Simulation summary

r²SCAN run on Pd7ZnSb2Te2 (space group I4/mmm) finished: spectral width of the indefinite-permittivity range = 0.00 eV, interband ε_2 averaged over 800–2500 nm = 42
r²SCAN run on tetragonal La2IrGa8 (space group P4/mmm, No. 123) finished: spectral width of the indefinite-permittivity range = 0.00 eV, interband ε_2 averaged over 800–2500 nm = 43